First-principles data

At the r2SCAN level, BAlAs2 (space group Pmm2) (-3% biaxial strain in the (001) plane) shows a lowest optical phonon at the zone centre (negative if imaginary) of 68.70 cm⁻¹.
According to PET-MAD-S 1.6 (machine-learned potential), Al3AsSb2 (space group P3m1) (remark: without LO-TO splitting) has a highest zone-center phonon frequency of 356 cm⁻¹.